At the rVV10 level, YPdAl5 in P4/mmm (-0.5% uniaxial strain along [100]) shows an electronic density of states near the Fermi level (within about 0.2 eV) of 0.321 states/eV per atom, an E(ε) − E(0) of 0.236 meV atom⁻¹ and an applied uniaxial stress (σ > 0 for tension) of -0.788 GPa.
At the DFT-r2SCAN level, VZnCd2Ga3 in C2/m shows an electronic density of states near the Fermi level (within about 0.2 eV) of 0.305 states/eV per atom.